Simulation summary

| Crystal | Space group | System | Functional | Remark | Result |
|---|---|---|---|---|---|
| (Mg, La) co-substituted perovskite SrTiO3 (1 Mg on Ti sites and 2 La on Sr sites per 4 formula units) | - | lowest arrangement found, stress-free, space group P1, pseudocubic axes a ≤ b ≤ c | DFT (PBEsol) | not checked against measurements | a 3.901 Å; unit-cell edge length b 3.907 Å; cell length c 3.910 Å; formula-unit volume 59.60 Å3; average M–X–M angle between connected octahedra 161.1 deg; maximum deviation of the cell angles from 90° 0.1 deg |
| splitting of GeF3-H at the Ge-H bond by F⁻ under aqueous conditions | - | 3 further explicit waters, etchant at 1 mol/L, associative path | r2SCAN-D4/SMD//B3LYP-D4 | this method missed its lab check; ωB97M-V's barriers for Ge and SiGe are far above those from measured etch rates | Δ‡G at 25 °C (greatest increase from the reactants or any preceding local minimum, counting those off the path) 82.4 kJ mol⁻¹; log₁₀(k_TST/s⁻¹) per bond (25 °C, [etchant] = 1 M) -1.6 |
| Ge DB (Ge_2Si back-bonded) near SiO2/relaxed Si0.25Ge0.75(001) | - | 0.5 Å into the Si0.25Ge0.75 from interface 2, total charge 0, reaction: Ge• + H2 → Ge-H + H | RPBE | one path at one site in one model; the released atom ends up bonded, not free; the reactants have a lower arrangement; the same calculation in HSE06 missed its lab check | initial-state energy on the reaction path, measured from the bare neutral dangling bond and isolated H2 0.95 eV |
| SiO2/Si(001) under 1.5% biaxial compressive strain | - | interstitial H (charge +1; 8.1 Å into the Si from the interface; nearest its centre are H at 0.0 Å, Si at 1.6 Å and Si at 1.6 Å) in a stack | PBEsol on HSE06 geometries | atoms' shifts narrowly missed their lab check; one small model of the interface | defect-induced Si 2p core-level binding energy shift (initial-state approximation, mean of 2 atoms at 1.6 Å from the defect centre) 0.95 eV; initial-state Si 2p XPS shift produced by the defect at a single atomic site 2.8 Å from its center 0.34 eV; initial-state Si 2p XPS shift produced by the defect at a single atomic site 2.9 Å from its center 0.35 eV; initial-state Si 2p XPS shift produced by the defect at a single atomic site 3.0 Å from its center 0.36 eV; initial-state Si 2p XPS shift produced by the defect at a single atomic site 3.1 Å from its center 0.37 eV; initial-state Si 2p XPS shift produced by the defect at a single atomic site 3.2 Å from its center 0.39 eV |
| wurtzite-type GaN with zinc substituted on 4.17% and titanium on 4.17% of the cation sites | - | stress-free, one quasi-random Ga44Zn2Ti2N48 cell, uniform polarization reversal through the layered hexagonal structure | HSE06 on r2SCAN+rVV10 geometries | not checked against measurements | ΔE_sw (switching barrier) 437.9 meV per formula unit |
| cubic NiSi2 (nickel silicide) | Fm-3m | freestanding (110) thin film (t = 1.71 nm), 9 atomic layers, 300 K, current along [1-10] | PBEsol on rescaled r2SCAN geometries | not checked against measurements | conductance per unit width in the ballistic limit 10.1 G₀/nm; area-normalized ballistic conductance 0.454 ×10¹⁵ S/m²; (G_bal/A)/(G_bal/A)_bulk 0.778; σ/σ_bulk in the constant relaxation time approximation with τ = τ_bulk 0.604 |
| beta-Si3N4 | - | As_i center, in the lowest form on its migration path | DFT (PBEsol) | not checked against measurements | lowest diagonal component of the elastic dipole tensor in its principal axes, for charge state -1 and a Fermi level at the valence band edge (positive if it swells the crystal) 5.7 eV; elastic dipole P_mid (intermediate eigenvalue, positive for outward expansion of the crystal), charge -1, E_F = VBM 8.6 eV; elastic dipole tensor, max. principal value (q = -1, E_F at VBM, > 0 for expansion) 9.4 eV |
| the gas-phase reaction GaH2(NMe2) → GaH + HNMe2 | - | - | PBE0-D3(BJ) | not checked against measurements | ΔrH(298 K) 118.5 kJ mol⁻¹; ΔrS(298 K, 1 bar) 148 J/(mol K) |
| the gas-phase reaction SiCl(CH3)3 + Si(OH)(CH3)(OSiH3)2 → Si(CH3)(OSiH3)2(OSi(CH3)3) + HCl | - | second reactant: a molecular model of a silanol beside a methyl; surface modeled: a low-k organosilicate | ωB97M-V//ωB97X-D3(BJ) | not checked against measurements | reaction enthalpy ΔH_r (298 K) -21.1 kJ mol⁻¹; Gibbs free energy of reaction at 100 °C and 1 bar -3.6 kJ mol⁻¹; Gibbs free energy of reaction at 200 °C and 1 bar 1.6 kJ mol⁻¹; Gibbs free energy of reaction at 300 °C and 1 bar 7.0 kJ mol⁻¹; Gibbs free energy of reaction at 400 °C and 1 bar 12.3 kJ mol⁻¹ |
| NCO⁻ + NbF4 fragmentation channel in DEA to gaseous NbF4(NCO) | - | - | ωB97M-V//ωB97X-D3(BJ) | not checked against measurements | 0 K thermochemical limit for the reaction 0.25 eV |
| non-crystalline Al2O3 carrying 7.2 OH per nm² of surface | - | O atom (bonded to H and C; accepting an H bond from O, donating an H bond to O) of intact adsorbed acetylacetone (enol), coverage 0.90 per nm² | r2SCAN ΔSCF on r2SCAN+rVV10 geometries | one small patch, and a learned potential made the glass; the surface is metastable, as it has a lower form | O 1s BE (vs. E_vac of the adsorbate-free surface, one-point calibration to experiment) 539.29 eV; O 1s binding energy shift relative to the substrate peak 3.26 eV; O 1s core-level shift excluding final-state screening, relative to the same line of the substrate 2.84 eV; final-state component of the O 1s CLS (referenced to the substrate line) 0.42 eV |
| surface step SiCl2F(ads) → SiCl2(ads) + F(ads) on CsCl-structured RuSi(110) with mixed Ru/Si termination | - | - | harmonic transition-state theory on rev-vdW-DF2 | this method missed its lab check on barriers | log10 of the forward rate constant in s⁻¹ at 200 °C 0.9; log10 of the forward rate constant in s⁻¹ at 300 °C 2.9; log10 of the forward rate constant in s⁻¹ at 400 °C 4.3; log10 of the backward rate constant in site⁻¹ s⁻¹ at 300 °C and unit coverages 8.6 |
| layered hexagonal (held flat) GaN with Gd on 25% of the cation sites | - | stress-free, one quasi-random Ga36Gd12N48 cell | DFT (r2SCAN) | not checked against measurements | energy relative to the wurtzite phase 340.5 meV per formula unit |
| orthorhombic NiSi (nickel silicide) | Pnma | bound P–vacancy pair, with the vacancy on the Ni site,, P next to 5 Ni and 3 Si, one Si atom moved from its own site to a site of Ni | RPBE on rescaled r2SCAN geometries | not checked against measurements | binding energy E_b between the vacancy and the P interstitial (zero-point vibrations omitted, positive if binding is favourable) 1.74 eV; zero-point-corrected vacancy binding energy E_bind of interstitial P (ZPE from r2SCAN, positive when binding is favorable) 1.75 eV |
| amorphous In-Ga-Zn oxide (In:Ga:Zn = 3:1:2) | - | O atom (bonded to 3 In; 2.84 Å from the defect) at an O vacancy holding one H (charge +1; as H on metal; the missing O was bonded to 2 In, 1 Ga and 1 Zn; nearest metals Zn at 1.8 Å, In at 2.0 Å, In at 2.1 Å, Ga at 2.8 Å and Ga at 3.5 Å) | LAK on r2SCAN geometries | such values missed their lab check; a learned potential made the glass | oxygen-17 quadrupolar coupling C_Q 4.48 MHz |
| gas-phase dissociative ionization e⁻ + TiF2(NMe2) → TiF2 + NMe2⁺ + 2 e⁻ | - | - | ωB97M-V//ωB97X-D3(BJ) | not checked against measurements; unsure, as CCSD(T) disagrees; a ground state's spin is unsure; the ion is taken intact, though it has a lower isomer | 0 K thermochemical limit for the reaction 12.41 eV |
| 3C-SiC | F-43m | vacancy of C next to a vacancy of Si, 3C polytype, charge -1, spin 1/2, about Cs symmetry, nucleus: Si with 4 C at 1.83 to 1.91 Å, 1.83 Å from the atom with the most spin | PBEsol on HSE06 geometries | - | integrated spin magnetization in the atom's Voronoi volume 0.009 electrons |
| the third transition state in the aqueous cleavage of the Si-N bond of Si(NH2)F2-NH2 (a cluster model of silicon nitride) by HF with H3O⁺ | - | 3 further explicit waters, etchant at 1 mol/L, its parts already together, associative path; at this point: Si-O forms | ωB97M-V/SMD//B3LYP-D4 | - | Wiberg bond index of the Si–N bond to the leaving group 0.54; IAO atomic charge at the Si centre 2.02 e; intrinsic atomic orbital (IAO) charge of the departing nitrogen -0.78 e; Wiberg bond order of the Si–O bond being formed 0.03 |
| gas-phase reaction ZnMe(CF3) → Zn(CF3) + Me | - | - | PBE0-D3(BJ) | - | Zn-C bond length to the leaving ligand in the reactant 1.913 Å; total bond order to the leaving ligand (Wiberg-Mayer analysis) 0.59; relaxed force constant of the breaking bond 240 N/m; net charge on the dissociating ligand in the undissociated reactant from Bader analysis -0.35 e; non-ZPE-corrected dissociation energy to fragments in their unrelaxed geometries 351 kJ mol⁻¹ |
| hcp Ru | - | ruthenium vacancy hopping, path: a nearest-neighbour hop in the basal plane | DFT (PBEsol) | this method missed its lab check | lowest principal value of the migration dipole tensor, P_saddle − ⟨P_ground⟩ with the ground state averaged over its orientations (positive when it dilates the lattice) 0.7 eV; intermediate principal value of the saddle-point elastic dipole tensor relative to the orientation-averaged ground state (positive = expansive) 6.9 eV; highest principal value of the activation elastic dipole tensor (saddle point minus orientation-averaged ground state, positive for expansion) 10.4 eV |
| HfCp(NMe2)3 adsorbed on bare rutile TiO2(110) | - | coverage 0.87 per nm², reacted: split into HfC9H17N2 (on O and Ti) and C2H6N (on Ti), 1 Hf-N bond opened | rev-vdW-DF2//r2SCAN+rVV10 | not checked against measurements; depends on the slab's thickness; other products may be lower | E_ads for reactive adsorption from the gas phase (negative if exothermic) -2.36 eV |
| InGaZnO4 (amorphous) | - | reaction Ga-O + H2 → Ga-H + H-O of one molecule with one Ga-O bond, at one 2.13 Å bond picked for a low transition state, with the attacked Ga bonded to 5 O, and the leaving O to 2 Zn, 1 In and 1 Ga at angles of 93°, 121° and 129° to the bond, with the molecule beside it, before it reacts | r2SCAN+rVV10 | a learned potential made the glass | distance between the attacked Ga and the leaving O 2.25 Å; interatomic distance from the attacked Ga center to the attacking H of the reacting molecule 2.62 Å; H···H distance (attacking atom of the molecule to transferred atom) 0.76 Å; leaving O–transferred H separation 2.35 Å |
| non-crystalline SiO2 carrying 4.1 OH per nm² of surface | - | F atom (bonded to Si of the surface) of reacted F2 (split into F (on Si) and FHO (with OH from the slab, with no bond to the surface)), coverage 0.69 per nm² | HSE06 ΔSCF on r2SCAN+rVV10 geometries | its lab check passed, but had no case like this; one small patch, and a learned potential made the glass; the surface is metastable, as it has a lower form; other products may be lower | F 1s BE (vs. E_vac of the adsorbate-free surface, one-point calibration to experiment) 692.40 eV |
| gas-phase reaction GeMe3(NHtBu) → GeMe3 + NHtBu | - | - | PBE0-D3(BJ) | - | Ge-N bond length to the leaving ligand in the reactant 1.846 Å; total bond order to the leaving ligand (Wiberg-Mayer analysis) 0.87; relaxed force constant of the breaking bond 306 N/m; net charge on the dissociating ligand in the undissociated reactant from Bader analysis -0.56 e; non-ZPE-corrected dissociation energy to fragments in their unrelaxed geometries 346 kJ mol⁻¹ |